We ran r2SCAN on N on O's site next to a vacancy of O in monoclinic ZrO2 (space group P21/c) (charge -1, on the O site with 4 Zr at 2.15 to 2.27 Å) and found that its net Bader charge of one oxygen atom located 3.9 Å from the centre of the defect is -1.37 e, its net Bader charge of one oxygen atom located 4.0 Å from the centre of the defect is -1.36 e and its net Bader charge of one oxygen atom located 5.4 Å from the centre of the defect is -1.31 e.
When a pair made of a substitutional Zr impurity at the Si site and a substitutional C impurity at the Si site in quartz (silicon dioxide) (space group P3221) (charge 0, atom: O with 1 C at 1.36 Å and 1 Zr at 1.97 Å, 1.4 Å from the defect) is calculated with r2SCAN, the ground-state q_Bader(O) is -1.25 e and the change in O Bader charge relative to the perfect crystal is 0.37 e.
We ran r2SCAN on r2SCAN+rVV10 geometries on a surface O atom (bonded to 2 Ga and Zn; 3.1 Å below the surface's top heavy atom) of bare, unpassivated amorphous InGaZnO4 (remark: one small patch, and a learned potential made the glass) and found that its Bader atomic charge q(O) in the electronic ground state is -1.27 e and its Bader atomic charge q(O) in the core-hole final state, hole charge counted is -0.78 e.
When a surface O atom (bonded to H, and to C of the adsorbate; 2.1 Å above the adsorbate-free surface's top heavy atom) beside reacted CO2 (turned into CHO3 (with OH from the slab, on Hf)) on hydroxylated (-111) face of monoclinic-phase HfO2 bearing 2.3 terminal and 2.3 bridging OH groups per square nanometer (surface coverage 0.76 nm⁻²) is calculated with r2SCAN on r2SCAN+rVV10 geometries (remark: other products may be lower), the Bader atomic charge q(O) in the electronic ground state is -1.17 e and the Bader atomic charge q(O) in the core-hole final state, hole charge counted is -0.71 e.
When a substitutional Hg impurity at the Al site in alpha-aluminium oxide (charge state -1) is calculated with r2SCAN, the mean Bader charge per atom for 3 O atoms lying 2.1 Å from the defect center is -1.51 e, the mean Bader charge per atom for 3 O atoms lying 2.5 Å from the defect center is -1.62 e, the mean Bader charge per atom for 3 Al atoms lying 2.9 Å from the defect center is 2.51 e, the mean Bader charge per atom for 3 O atoms lying 3.0 Å from the defect center is -1.67 e, the net Bader charge of one aluminum atom located 3.0 Å from the centre of the defect is 2.52 e and the mean Bader charge per atom for 2 Al atoms lying 3.1 Å from the defect center is 2.51 e.
We ran r2SCAN on a pair made of a Ga vacancy defect and a substitutional Sn impurity at the Ga site in beta-gallia (charge -2, on the Ga site with 4 O at 1.84 to 1.87 Å, atom: O with 3 Ga at 1.89 to 1.94 Å, 2.0 Å from the defect) and found that its ground-state q_Bader(O) is -1.27 e and its change in O Bader charge relative to the perfect crystal is 0.04 e.
We ran r2SCAN on a pair made of an O interstitial and a substitutional W impurity at the Hf site in ordered Hf0.5Zr0.5O2 (space group Pc) (ferroelectric orthorhombic phase with alternating (001) planes of Hf and Zr, q = +2, at the O site neighboring 2 Zr at 2.04–2.16 Å and 1 Hf at 2.13 Å) and found that its net Bader charge of one oxygen atom located 0.9 Å from the centre of the defect is -0.65 e, its net Bader charge of one oxygen atom located 1.5 Å from the centre of the defect is -0.68 e, its net Bader charge of one oxygen atom located 1.8 Å from the centre of the defect is -1.29 e, its net Bader charge of one oxygen atom located 1.9 Å from the centre of the defect is -1.23 e, its Bader charge on a single O atom at 2.5 Å from the defect centre, the lower of 2 distinct values there is -1.24 e and its Bader charge on a single O atom at 2.5 Å from the defect centre, the higher of 2 distinct values there is -1.13 e.
We ran r2SCAN on r2SCAN+rVV10 geometries on an O atom (bonded to C, and to Ir of the surface) of intact adsorbed COS on bare Ir(111) surface (surface coverage 0.98 nm⁻²) (remark: at best metastable, as a reacted form is lower) and found that its Bader atomic charge q(O) in the electronic ground state is -1.10 e, its Bader atomic charge q(O) in the core-hole final state, hole charge counted is -0.72 e and its Bader electron gain ΔN of the adsorbate in response to core ionization (overestimates the transferred charge) is 0.76.